First-principles data

formula  space group  functional  remark  enthalpy of mixing ΔH_mix from the P4/mmm end members ReMoO6 and ReCrO6 [meV per atom]
tetragonal rhenium chromium molybdenum oxide Re2CrMoO12  No. 139  DFT (r2SCAN)  doubtful: the cell and its end members may not have kept one structure  -16.96